Calculated properties

Compound  Symmetry  Theory  Remark  Formation energy per atom [eV/atom]
Al2As2InSb  Cm  WC  doubtful: it includes the strain energy of another functional's geometry  -0.26